Computed values

amorphous 1:3:2 indium-gallium-zinc oxide, O atom (bonded to 2 In and 1 Ga; 3.89 Å from the defect) at interstitial H (charge +1; as a hydroxyl; nearest metals Zn at 2.3 Å, In at 2.6 Å, Ga at 2.8 Å, Zn at 2.9 Å and Ga at 2.9 Å)
functional: r2SCAN meta-GGA
remark: such values missed their lab check; a learned potential made the glass; includes a lasting rearrangement of the glass
¹⁷O quadrupole coupling C_Q (eQV_zz/h): 5.58 MHz
quadrupole asymmetry parameter η: 0.13

amorphous InGaZnO4 generated with a cooling rate of 270 K/ps, In atom (with a share of the trapped electrons; neighbours O at 2.14, 2.20, 2.23 and 2.23 Å; nearest metal Zn at 2.58 Å; 1.97 Å from the defect) at an O vacancy with one H 3.0 Å away (charge -1; as H on metal; the missing O was bonded to 1 In, 1 Ga and 1 Zn; the metals nearest to the vacant site are Zn at 1.6 Å, In at 2.0 Å, Ga at 2.5 Å, Zn at 3.1 Å and Zn at 3.5 Å)
functional: HSE06 ΔSCF on r2SCAN geometries
remark: not checked against measurements; a learned potential made the glass; it may ionize in a larger cell; metals trap two of the electrons, and in HSE06 such forms are almost never as stable as charge +1; includes a lasting rearrangement of the glass; without the cell's charged background, about 0.2 eV higher per unit of positive charge
In 3d BE shift vs. mean In BE of the defect-free film: -0.83 eV